Calculated properties

Task: estimate the r²SCAN result for Y<sub>3</sub>Fe<sub>2</sub>Ga<sub>9</sub> [No. 71].
Answer: Fermi-level density of states 0.31 per eV per atom

Task: estimate the r²SCAN result for CuAg<sub>3</sub>Au<sub>2</sub> [No. 2].
Answer: Fermi-level density of states 0.26 per eV per atom

Task: estimate the r²SCAN result for CaRh<sub>6</sub>P<sub>4</sub> [No. 187].
Answer: Fermi-level density of states 0.47 per eV per atom

Q: What does r²SCAN give for La<sub>2</sub>Au<sub>6</sub>Si<sub>3</sub> [No. 189]?
A: The Fermi-level density of states is 0.41 per eV per atom.

Task: estimate the r²SCAN result for ScCuZn [No. 187].
Answer: Fermi-level density of states 0.57 per eV per atom

Q: What does r2SCAN+rVV10 give for Sn2SbTe [R-3m]?
A: The Fermi-level density of states is 0.56 per eV per atom.

Q: What does r²SCAN give for Mn5NiPd6 [Immm]?
A: The Fermi-level density of states is 0.39 per eV per atom.

Q: What does r²SCAN give for NbPd<sub>12</sub>Zn<sub>3</sub> [No. 123]?
A: The Fermi-level density of states is 0.88 per eV per atom.

Q: What does r2SCAN+rVV10 give for Te<sub>3</sub>Se [No. 12]?
A: The Fermi-level density of states is 0.51 per eV per atom.

Task: estimate the r²SCAN result for Fe2VGa [P4/mmm].
Answer: Fermi-level density of states 0.38 per eV per atom

Q: What does r²SCAN give for HfTi<sub>2</sub>Au<sub>6</sub> [No. 12]?
A: The Fermi-level density of states is 0.62 per eV per atom.

Task: estimate the r²SCAN result for TiMo<sub>2</sub> [No. 139].
Answer: Fermi-level density of states 0.71 per eV per atom

Q: What does r²SCAN give for Ti<sub>5</sub>Pt<sub>4</sub>Au [No. 123]?
A: The Fermi-level density of states is 0.63 per eV per atom.

Task: estimate the r²SCAN result for La2ScPd4Sb3 [P-4m2].
Answer: Fermi-level density of states 0.45 per eV per atom

Task: estimate the r²SCAN result for La<sub>2</sub>GaGe<sub>2</sub> [No. 12].
Answer: Fermi-level density of states 0.25 per eV per atom

Task: estimate the r²SCAN result for SrYAg2 [Amm2].
Answer: Fermi-level density of states 0.60 per eV per atom

Task: estimate the r²SCAN result for Hf<sub>2</sub>Zr<sub>3</sub>Rh<sub>3</sub> [No. 71].
Answer: Fermi-level density of states 0.90 per eV per atom

Q: What does r²SCAN give for TbCd<sub>3</sub> [No. 63]?
A: The Fermi-level density of states is 0.45 per eV per atom.

Q: What does r²SCAN give for Pt<sub>12</sub>AuSb<sub>3</sub> [No. 123]?
A: The Fermi-level density of states is 0.40 per eV per atom.

Q: What does r2SCAN+rVV10 give for CoV<sub>2</sub>Te<sub>6</sub> [No. 12]?
A: The Fermi-level density of states is 0.49 per eV per atom.

Task: estimate the r²SCAN result for MgAg<sub>8</sub>Ga<sub>4</sub> [No. 12].
Answer: Fermi-level density of states 0.27 per eV per atom

Task: estimate the r²SCAN result for Sc<sub>2</sub>Co<sub>2</sub>In [No. 71].
Answer: Fermi-level density of states 0.64 per eV per atom

Q: What does r²SCAN give for NdNiC<sub>2</sub> [No. 38]?
A: The Fermi-level density of states is 0.38 per eV per atom.

Q: What does r²SCAN give for Co6Zn2CN [P4/mmm]?
A: The Fermi-level density of states is 0.51 per eV per atom.